Computed values

At the HSE06 level, a neutral silicon interstitial in ordered Ge0.125Si0.875 in C2/m, No. 12 (48-site supercell) (remark: doubtful) shows a calculated widest band gap in the vicinity of the Fermi level of 0.326 eV.
According to rev-vdW-DF2, ordered Sr1.25Ca0.75Si in Pm, No. 6 has a calculated widest band gap in the vicinity of the Fermi level of 0.360 eV and a calculated HOMO-LUMO gap of 0.360 eV.
At the DD-PBE0 level, nitrogen at the oxygen position (site 2 of 6) in TaScMgO5 in Amm2, No. 38 (1 of 30 replaced) (remark: doubtful) shows a calculated widest band gap in the vicinity of the Fermi level of 3.126 eV.
At the TASK level, Zn5MgS4Se2 in Cm, No. 8 shows a calculated widest band gap in the vicinity of the Fermi level of 3.595 eV and a calculated HOMO-LUMO gap of 3.595 eV.